Calculated properties

Calculations on the (V_Y + N_O) complex in C-type yttrium(III) oxide (charge -3, C1 symmetry, atom: the defect's N, with 3 Y as neighbours) with r²SCAN yield a largest principal self-force constant with all other atoms frozen of 16.2 eV/Å², a second-largest eigenvalue of the single-atom Hessian (all other atoms frozen) of 9.15 eV/Å² and a lowest eigenvalue of the single-atom Hessian (all other atoms frozen) of 4.03 eV/Å².